When Sc3CoPb3Ge2 [P-62m, no. 189] (same cell size and shape as Sc3CoGa3Ge2) is calculated with DFT-r2SCAN, the density of states within about 0.2 eV of the Fermi level is 0.554 states/eV per atom, the elastic constant C11 is 183.5 GPa, the elastic constant C12 is 352.8 GPa, the elastic constant C13 is 129.5 GPa, the elastic constant C33 is 245.3 GPa and the elastic constant C44 is 43.98 GPa.

When Ru2PtGa3 [P4/mmm, no. 123] is calculated with DFT-PBEsol, the density of states within about 0.2 eV of the Fermi level is 0.496 states/eV per atom.

When Y3Cd4Al2 [C2/m, no. 12] is calculated with HISS, the density of states within about 0.2 eV of the Fermi level is 0.519 states/eV per atom.

We ran HISS on Ti2CoPd2Si4 [P-3m1, no. 164] and found that its density of states within about 0.2 eV of the Fermi level is 0.412 states/eV per atom.

We ran OFR2 on AuSnSb [F-43m, no. 216] (remark: doubtful) and found that its density of states within about 0.2 eV of the Fermi level is 0.344 states/eV per atom.

When LaNiO3 [Imma, no. 74] is calculated with DFT-PBEsol, the density of states within about 0.2 eV of the Fermi level is 0.370 states/eV per atom and the energy relative to the R-3c structure is 0.31 meV/atom.

We ran PBEsol+D3(BJ) on Al (aluminum) (+3.38% [001]/[110] shear strain) and found that its density of states within about 0.2 eV of the Fermi level is 0.374 states/eV per atom, its mean Fermi velocity is 14.68 10⁵ m/s, its energy relative to the unstrained cell is 3.347 meV/atom and its shear stress is 2.322 GPa.

When TaRhCoZn [F-43m, no. 216] (+3.6% (110) biaxial strain, out-of-plane dimension fixed) is calculated with DFT-r2SCAN, the density of states within about 0.2 eV of the Fermi level is 0.448 states/eV per atom, the mean Fermi velocity is 2.996 10⁵ m/s, the spin polarisation near the Fermi level is 79.20 % and the largest spin moment on one atom is 1.422 μB.

When PbSi3C2Ge2 [P-4m2] is calculated with GFN1-xTB (tight binding), the density of states within about 0.2 eV of the Fermi level is 0.227 states/eV per atom.

When YMgAl4 [F-43m, no. 216] is calculated with DFT-HSE06, the density of states within about 0.2 eV of the Fermi level is 0.461 states/eV per atom.

We ran optB86b-vdW on h-ditungsten trinitride (uniaxially strained by +3.6% along [0001]) and found that its density of states within about 0.2 eV of the Fermi level is 0.402 states/eV per atom, its energy relative to the unstrained cell is 2.679 meV/atom and its uniaxial stress, positive in tension is 2.162 GPa.

We ran TPSS on HfTa3V4 [P4/mmm] and found that its density of states within about 0.2 eV of the Fermi level is 1.819 states/eV per atom.

When Ba2Zn7Ga [P-4m2, no. 115] is calculated with DFT-PBEsol, the density of states within about 0.2 eV of the Fermi level is 0.670 states/eV per atom.

We ran DFT-PBEsol on Hf2Pt3Si4 [P-3m1, no. 164] and found that its density of states within about 0.2 eV of the Fermi level is 0.366 states/eV per atom.

We ran OFR2 on Ta8In [I4/mmm, no. 139] and found that its density of states within about 0.2 eV of the Fermi level is 0.969 states/eV per atom.

We ran DFT-r2SCAN on Lu4ScCd5 [P4/mmm, no. 123] and found that its density of states within about 0.2 eV of the Fermi level is 0.665 states/eV per atom.